We ran rev-vdW-DF2 on B6N5Sb [R32, No. 155] and found that its ρ is 3.089 g/cm³, its mean distance to the closest neighbouring atom is 1.548 angstrom, its lattice parameter a is 4.740 angstrom, its c is 21.28 angstrom and its mean bond length between the Sb site and its 3 nearest neighbours is 1.966 angstrom.

When Ba2NiWO6 [Fm-3m, No. 225] is calculated with MACE-MPA-0 (machine-learned potential), the Hill-averaged shear modulus G_H is 66.62 GPa, the Hill-averaged Young's modulus is 169.7 GPa, the c11 is 190.2 GPa, the c12 is 92.65 GPa, the c44 is 82.08 GPa and the isotropic Poisson ratio (VRH) is 0.274.

When InS [R3m, No. 160] is calculated with PBE+D3(BJ), the ρ is 4.659 g/cm³, the mean distance to the closest neighbouring atom is 2.533 angstrom, the lattice parameter a is 3.879 angstrom, the c is 24.11 angstrom and the mean bond length between the S site and its 3 nearest neighbours is 2.533 angstrom. Experiment gives InS (orthorhombic, Pnnm) a density of 5.2 g/cm³ (298 K).

When VOF3 [Pnc2] (+1.5% biaxial strain in the (100) plane, other dimensions held) is calculated with DFT (PBE) (remark: doubtful), the electron effective mass is 5.44 mₑ.

We ran DFT (PBEsol) on Ge2Sb2Te5 [Cm, No. 8] (-3% equibiaxial strain in (001), other strain components zero) and found that its mean distance to the closest neighbouring atom is 2.848 angstrom, its minimum first-shell distance around Ge is 2.757 angstrom and its maximum distance from Ge to its first-shell neighbors is 3.155 angstrom.

When L10 TiGa (uniaxially strained by -2.4% along [001]) is calculated with DFT (PBE), the D(E) averaged from about 0.2 eV below to about 0.2 eV above E_F is 0.746 states/eV per atom, the ⟨v_F⟩ is 4.130 10⁵ m/s, the strain energy per atom is 3.914 meV per atom and the applied uniaxial stress (σ > 0 for tension) is -2.734 GPa.

We ran PBEsol+D3(BJ) on a freestanding sheet of GaN and found that its hole effective mass (harmonic mean over directions) is 1.191 mₑ.

When Al5InN6 [P-3m1, No. 164] is calculated with DFT (LDA), the mean atomic volume is 8.8 Å3/atom.

We ran DFT (PBE) on MnCr2O4 [I4_1md, No. 109] (remark: doubtful) and found that its hole effective mass (harmonic mean over directions) is 3.590 mₑ.

When AgAlPt3O8 [R3m, No. 160] (+2% equibiaxial strain in (0001), other strain components zero) is calculated with DFT (PBEsol), the strain energy per atom is 11.03 meV per atom and the direction-averaged in-plane stress σ_ip (positive for tension) is 7.724 GPa.

We ran rev-vdW-DF2 on LuMg3 [Pm-3m, No. 221] and found that its incompressibility is 40 GPa.

We ran DFT (LDA) on WMoGeSi3 [P4mm, No. 99] (+2% equibiaxial strain in (001), other strain components zero) and found that its calculated band gap E_g is 0.00 eV.

We ran DFT (PBEsol) on Pb2HfTiO6 [Fm-3m, No. 225] (ε_biax = +2.25% in the (001) plane) and found that its mean atomic volume is 13.3 Å3/atom.

When corundum-type In2O3 [R-3c] (+1.5% uniaxial strain along [11-20]) is calculated with PET-OMat-S (machine-learned potential), the strain energy per atom is 1.648 meV per atom and the applied uniaxial stress (σ > 0 for tension) is 2.672 GPa.

We ran DFT (PBEsol) on ZrWO5 [Pmn21] and found that its calculated band gap E_g is 1.03 eV.

When LuOs2Si2 [I4/mmm, No. 139] is calculated with DFT (PBEsol), the mean atomic volume is 16.1 Å3/atom.

When K2CuAs [Cmcm, No. 63] (-2.25% equibiaxial strain in (001), other strain components zero) is calculated with DFT (PBE), the electron effective mass is 0.43 mₑ.

We ran PET-MAD-S 1.6 (machine-learned potential) on Sc2InN3 [I4/mmm, No. 139] (-1.5% equibiaxial strain in (001), other strain components zero) and found that its lowest zone-center optical phonon frequency (negative if imaginary) is 149.6 cm-1.

When NaCrO2 [C2/m] (-3% biaxial strain in the (001) plane) is calculated with MACE-MPA-0 (machine-learned potential) (remark: doubtful), the strain energy per atom is 20.54 meV per atom and the direction-averaged in-plane stress σ_ip (positive for tension) is -10.77 GPa.

When InBNP [P3m1, No. 156] (with the lattice vectors of GaBNP) is calculated with DFT (PBEsol), the mean distance to the closest neighbouring atom is 1.741 angstrom and the mean bond length between the In site and its 3 nearest neighbours is 2.045 angstrom.

We ran DFT (PBE) on IrMoO5 [Amm2, No. 38] (ε_biax = +1.5% in the (001) plane) and found that its maximum distance from O to its first-shell neighbors is 2.059 angstrom and its out-of-plane strain ε_⊥ for the (001) orientation is -0.581 %.

When a sheet of CrSBr is calculated with DFT (r2SCAN), the maximum local spin moment is 3.063 μB.

When Nb2Mo2S3Se5 [P3m1] is calculated with PBE+D3(BJ), the mean atomic volume is 19.4 Å3/atom.

We ran DFT (PBEsol) on CaInAs [P6_3/mmc, No. 194] and found that its ρ is 5.177 g/cm³, its mean distance to the closest neighbouring atom is 3.040 angstrom, its lattice parameter a is 4.997 angstrom, its c is 6.816 angstrom and its mean bond length between the In site and its 3 nearest neighbours is 2.885 angstrom.

When PtNi3Ge2Si2 [Pm, No. 6] (ε_biax = +3.6% in the (100) plane) is calculated with DFT (r2SCAN), the D(E) averaged from about 0.2 eV below to about 0.2 eV above E_F is 0.350 states/eV per atom.

When Pb2FeTaO6 [P4/mmm, No. 123] (shear strain of +3.6% between the [110] and [001] directions) is calculated with PBE+U (remark: not the ground state), the magnetic moment is 0.50 Bohr magnetons per atom.

We ran DFT (PBEsol) on CsKMgSe2 [P-4m2] and found that its incompressibility is 25 GPa.

We ran DFT (PBE) on NbTaS2Se2 [P3m1, No. 156] (ε_biax = +3% in the (0001) plane) and found that its D(E) averaged from about 0.2 eV below to about 0.2 eV above E_F is 0.863 states/eV per atom.

When a freestanding sheet of Nb2CO2 is calculated with PW91, the D(E) averaged from about 0.2 eV below to about 0.2 eV above E_F is 0.200 states/eV per atom.

We ran DFT (PBE) on WP [Fm-3m, No. 225] (pressure: 10 GPa) and found that its calculated band gap E_g is 0.00 eV. As measured, WP (B31, Pnma) at ambient pressure has a band gap of 0 eV (a metal, no gap).

When ZrTiGe2 [Pmn2_1, No. 31] is calculated with PW91, the D(E) averaged from about 0.2 eV below to about 0.2 eV above E_F is 0.301 states/eV per atom.

When Pb2ZrTiO6 [P4/mmm] is calculated with DFT (PBE), the hole effective mass (harmonic mean over directions) is 0.417 mₑ.